| compound | space group | method | orbital moment of the most magnetic element [μB] | shear modulus (Hill average) [GPa] | Young's modulus (Hill average) [GPa] | elastic constant C11 [GPa] | elastic constant C12 [GPa] | elastic constant C13 [GPa] |
|---|---|---|---|---|---|---|---|---|
| Co2PtCu | P4mm | PBEsol | 0.060 | 95.63 | 251.2 | 383.7 | 119.9 | 190.0 |